DFT results

| crystal | space group | case | functional | mean atomic volume [Å3/atom] |
|---|---|---|---|---|
| Mg4SnSe5 | Immm | - | PBEsol | 22 |
| Ta2CrIr | P4/mmm | ε_biax = -1.2% in the (001) plane | PET-OMAD-S (machine-learned potential) | 15 |